DFT results

HSE06 predicts that a regular Si-Si bond + F near the SiO₂/Si(001) interface (model 3) (1.6 Å from interface 1 on the Si side) (remark: one site in one model; the passivant doesn't stay bonded at the defect; the defect moves or rebonds away from this site) has a net magnetic moment (spin only) in charge state -1 of 0.00 Bohr magnetons, a d(F–Si), shortest bond of the F atom, q = -1 of 1.602 Å and a net atomic charge on the F atom from IAO population analysis, charge state -1 of -0.54 e.
HSE06 predicts that near-interface H interstitial in Si₄O₅N₂/Si(001) (2.5 Å into the Si from interface 2, bonded to 2 Si at charge +1, bonded to 1 Si at charge -1) (remark: one site in one model; its depth differs with its charge) has a net magnetic moment (spin only) in charge state +1 of 0.00 Bohr magnetons, a d(H–Si), shortest bond of the H atom, q = +1 of 1.603 Å and a net atomic charge on the H atom from IAO population analysis, charge state +1 of -0.17 e.
HSE06 gives a Si dangling bond (backed by two Si and one O) with P in place of the Si near the interface of Al2O3 on Si(001) (interface 2 (lower Si(001) face in contact with Al₂O₃), 0.6 Å into the Si) (remark: one site in one model) a net magnetic moment (spin only) in charge state 0 of 0.00 Bohr magnetons, a d(P–O), shortest bond of the P atom, q = 0 of 1.656 Å and a net atomic charge on the P atom from IAO population analysis, charge state 0 of 0.34 e.
HSE06 gives vacant O site near the boundary between non-crystalline HfO₂ and non-crystalline In₃GaZn₂O₈ (6.6 Å deep in the a-In₃GaZn₂O₈ layer measured from interface 2, bonded to 1 Ga, 1 In and 1 Zn) (remark: one site in one model; the defect moves or rebonds away from this site) a net magnetic moment (spin only) in charge state +2 of 0.00 Bohr magnetons and a smallest Ga-In spacing across the vacancy for defect charge +2 of 3.65 Å.
HSE06 predicts that interstitial H near the interface of Al2O3 on As-terminated In0.5Ga0.5As(001) (1.2 Å into the In0.5Ga0.5As from interface 2, the lower As-terminated (001) face of In0.5Ga0.5As against Al2O3, bonded to 1 As at charge +1, bonded to 1 As at charge -1) (remark: one site in one model) has a net magnetic moment (spin only) in charge state +1 of 0.00 Bohr magnetons, a d(H–As), shortest bond of the H atom, q = +1 of 1.516 Å and a net atomic charge on the H atom from IAO population analysis, charge state +1 of 0.00 e.
HSE06 gives an extra H atom at the dangling bond of a C atom bound to three Si atoms near the interface in model 2 of SiO₂ on the (0001) and (000-1) faces of 4H-SiC (at a depth of 0.9 Å in 4H-SiC, measured from interface 2 between its C face (0001̄) and SiO₂) (remark: one site in one model) a net magnetic moment (spin only) in charge state 0 of 0.00 Bohr magnetons.
HSE06 gives oxygen vacancy with 2 incorporated hydrogen atoms near the interface of amorphous Al₂O₃ on amorphous InGaZn₄O₇ (d_int = 0.2 Å (in a-InGaZn₄O₇, from interface #2)) (remark: one site in one model) a net magnetic moment (spin only) in charge state +1 of 1 Bohr magnetons and a Hirshfeld spin population of the most spin-polarized atom, In, charge state +1 of 0.33 Bohr magnetons.
HSE06 gives a Si dangling bond (backed by two N and one O) with P in place of the Si near the interface of SiO2 on Si3N4 (d_int = 0.7 Å (in a-Si₃N₄, from interface #2)) (remark: one site in one model) a net magnetic moment (spin only) in charge state -1 of 1 Bohr magnetons, a d(P–N), shortest bond of the P atom, q = -1 of 1.652 Å, a net atomic charge on the P atom from IAO population analysis, charge state -1 of 0.72 e and a Hirshfeld spin population of the most spin-polarized atom, P, charge state -1 of 0.59 Bohr magnetons.
HSE06 predicts that chromium atom replacing platinum in a free-standing 1T-PtSe₂ monolayer (remark: the spin is unsure; may be a broken-symmetry spin state; such sites, shapes and spins missed their lab check) has a M_tot (spin only, q = 0) of 2 Bohr magnetons.
HSE06 gives V_O–H complex near the a-Al₂O₃/a-InGaZnO₄ interface (d_int = 2.0 Å (in a-Al₂O₃, from interface #1)) (remark: one site in one model) a net magnetic moment (spin only) in charge state +1 of 0.00 Bohr magnetons, a d(H–Al), shortest bond of the H atom, q = +1 of 1.674 Å and a net atomic charge on the H atom from IAO population analysis, charge state +1 of -0.25 e.
HSE06 predicts that ruthenium atom replacing hafnium in a free-standing 1T-HfS₂ monolayer (remark: such sites, shapes and spins missed their lab check) has a M_tot (spin only, q = +2) of 2 Bohr magnetons, a nearest-neighbour Ru–S distance in charge state +2 of 2.35 Å, a QB(Ru) at q = +2 of 0.97 e, a M_tot (spin only, q = +1) of 3 Bohr magnetons, a nearest-neighbour Ru–S distance in charge state +1 of 2.33 Å and a QB(Ru) at q = +1 of 1.09 e.
HSE06 predicts that a Ga vacancy near the interface of Al2O3 on GaN(0001) (4.2 Å into the GaN from interface 2, the N face, (000-1), of GaN against Al2O3, at a site bonded to 4 N) (remark: one site in one model; the defect moves or rebonds away from this site) has a net magnetic moment (spin only) in charge state +3 of 0.00 Bohr magnetons and a minimum N–N distance across the vacancy (q = +3) of 1.26 Å.
HSE06 gives extra O atom at an interstitial site near the amorphous SiO₂/amorphous InGaZnO₄ interface (on the a-SiO₂ side, 1.6 Å from interface 2, bonds: 2 O at charge +2, 2 Si at charge -2) (remark: one site in one model; its depth differs with its charge) a net magnetic moment (spin only) in charge state +1 of 1 Bohr magnetons, a distance from the O atom to its nearest bonded neighbour, O, charge state +1 of 1.331 Å, a net atomic charge on the O atom from IAO population analysis, charge state +1 of -0.03 e and a Hirshfeld spin population of the most spin-polarized atom, O, charge state +1 of 0.77 Bohr magnetons.
HSE06 predicts that interstitial vanadium inside the layer in free-standing monolayer 2H-WS2 (remark: the same atoms are lower as another defect; such sites, shapes and spins missed their lab check) has a M_tot (spin only, q = -1) of 0.0 Bohr magnetons, a nearest-neighbour V–W distance in charge state -1 of 2.11 Å and a QB(V) at q = -1 of 1.16 e.
HSE06 gives the cross-layer V_Se–C_Se complex in freestanding single-layer 2H-WSe₂ (remark: such sites, shapes and spins missed their lab check) a M_tot (spin only, q = +1) of 1 Bohr magnetons, a nearest-neighbour C–W distance in charge state +1 of 1.94 Å, a QB(C) at q = +1 of -1.40 e, a M_tot (spin only, q = 0) of 0.0 Bohr magnetons, a nearest-neighbour C–W distance in charge state 0 of 1.97 Å and a QB(C) at q = 0 of -1.37 e.
HSE06 gives O on S's site in free-standing monolayer 2H-MoS2 (remark: such sites, shapes and spins missed their lab check) a M_tot (spin only, q = 0) of 0.0 Bohr magnetons, a nearest-neighbour O–Mo distance in charge state 0 of 2.04 Å and a QB(O) at q = 0 of -1.08 e.
HSE06 gives an O vacancy near the interface of monoclinic ZrO₂(001) on amorphous SiO₂ (m-ZrO₂, 5.9 Å from interface 1, 3×Zr coordination) (remark: one site in one model) a net magnetic moment (spin only) in charge state +1 of 1 Bohr magnetons, a minimum Zr–Zr distance across the vacancy (q = +1) of 3.43 Å and a Hirshfeld spin population of the most spin-polarized atom, Zr, charge state +1 of 0.31 Bohr magnetons.
HSE06 predicts that vacant O site near the boundary between non-crystalline Al₂O₃ and non-crystalline InGa₃Zn₂O₈ (a-Al₂O₃ side, 0.7 Å from interface 1, site with 3 Al nearest neighbors) (remark: one site in one model) has a net magnetic moment (spin only) in charge state 0 of 0.00 Bohr magnetons and a minimum Al–Al distance across the vacancy (q = 0) of 2.90 Å.
HSE06 gives interstitial H near the interface of pseudomorphic Al0.5Ga0.5N on GaN(0001) (2.4 Å into the Al0.5Ga0.5N from interface 1, the Ga face, (0001), of GaN against Al0.5Ga0.5N, bonded to 1 N at charge +1, bonded to 2 Al + 1 Ga at charge -1) (remark: one site in one model; its depth differs with its charge) a net magnetic moment (spin only) in charge state +1 of 0.00 Bohr magnetons, a d(H–N), shortest bond of the H atom, q = +1 of 1.007 Å and a net atomic charge on the H atom from IAO population analysis, charge state +1 of 0.24 e.
HSE06 predicts that an O vacancy near the interface of monoclinic HfO₂(001) on amorphous SiO₂ (m-HfO₂, 1.7 Å from interface 2, 3×Hf coordination) (remark: one site in one model) has a net magnetic moment (spin only) in charge state -2 of 0.00 Bohr magnetons and a minimum Hf–Hf distance across the vacancy (q = -2) of 3.10 Å.
RPBE-D3(0) on r2SCAN+rVV10 geometries predicts that a free-standing 1H-MoS₂ monolayer with one top-face S monovacancy and a single Ne atom on the sheet (permeation TS) has a net magnetic moment of 0.00 Bohr magnetons, a size of the largest atomic moment that opposes the main one (in its PAW sphere) of 0.30 μB and a size of the largest atomic moment (in its PAW sphere) of 0.30 μB.
HSE06 predicts that (N₂)_Te in free-standing monolayer 2H-MoTe₂ (remark: may be a broken-symmetry spin state; such sites, shapes and spins missed their lab check) has a M_tot (spin only, q = -1) of 1 Bohr magnetons.
HSE06-D3(BJ) on r2SCAN+rVV10 geometries gives a free-standing graphene sheet with one Se atom on it and a V6 pore (one missing hexagon) whose 6 edge atoms are replaced by N (at the landing position) a net magnetic moment of 1 Bohr magnetons.
HSE06 predicts that OH group replacing one S atom in a suspended 1T-ZrS₂ monolayer (remark: such sites, shapes and spins missed their lab check) has a M_tot (spin only, q = +1) of 0.0 Bohr magnetons and a M_tot (spin only, q = -1) of 0.0 Bohr magnetons.
HSE06 gives a near-interface Si DB (back bonds to 2 Si + 1 O) in HfO₂/SiO₂/Si(001) model 2 (0.6 Å into the silicon from its upper (001) interface with SiO₂ (interface 1)) (remark: one site in one model) a net magnetic moment (spin only) in charge state +1 of 0.00 Bohr magnetons, a d(Si–O), shortest bond of the Si atom, q = +1 of 1.605 Å and a net atomic charge on the Si atom from IAO population analysis, charge state +1 of 0.85 e.
HSE06 gives a Ge dangling bond (backed by three Ge) with added OH near the interface of Al2O3 on Ge(001) (0.5 Å into the Ge from interface 2, the lower (001) face of Ge against Al2O3) (remark: one site in one model) a net magnetic moment (spin only) in charge state 0 of 0.00 Bohr magnetons.
HSE06 gives oxygen vacancy with 2 incorporated hydrogen atoms near the interface of amorphous HfO₂ on amorphous InGa₃Zn₂O₈ (d_int = 2.5 Å (in a-InGa₃Zn₂O₈, from interface #1)) (remark: one site in one model; the passivant doesn't stay bonded at the defect) a net magnetic moment (spin only) in charge state +4 of 0.00 Bohr magnetons.
HSE06 predicts that an N vacancy near the Si₃N₄/GaN interface, polar faces of GaN (3.9 Å deep in GaN from interface 1, the Ga-polar (0001) face of GaN in contact with Si₃N₄, 4-fold Ga coordinated) (remark: one site in one model) has a net magnetic moment (spin only) in charge state +3 of 0.00 Bohr magnetons and a minimum Ga–Ga distance across the vacancy (q = +3) of 3.83 Å.
HSE06 predicts that an O vacancy near the o-Hf₀.₅Zr₀.₅O₂(100)/a-SiO₂ interface (mixed Hf/Si coordination (1 Hf, 1 Si), 0.7 Å inside a-SiO₂ from interface 2) (remark: one site in one model) has a net magnetic moment (spin only) in charge state +2 of 0.00 Bohr magnetons and a smallest Si-Hf spacing across the vacancy for defect charge +2 of 4.97 Å.
HSE06 predicts that interstitial Hf inside the layer in free-standing monolayer 1T-HfSe2 (remark: the same atoms are lower as another defect; the spin is unsure; a carrier spreads over the cell; such sites, shapes and spins missed their lab check) has a M_tot (spin only, q = 0) of 2 Bohr magnetons.
HSE06 gives an O vacancy with added N near the interface of amorphous Al2O3 on amorphous In3GaZn2O8 (0.4 Å into the amorphous Al2O3 from interface 1) (remark: one site in one model) a net magnetic moment (spin only) in charge state +1 of 0.00 Bohr magnetons, a d(N–O), shortest bond of the N atom, q = +1 of 1.561 Å and a net atomic charge on the N atom from IAO population analysis, charge state +1 of -0.68 e.
HSE06 gives oxygen vacancy with 2 incorporated fluorine atoms near the interface of amorphous HfO₂ on amorphous InGaZn₄O₇ (d_int = 6.7 Å (in a-InGaZn₄O₇, from interface #1)) (remark: one site in one model) a net magnetic moment (spin only) in charge state 0 of 0.00 Bohr magnetons.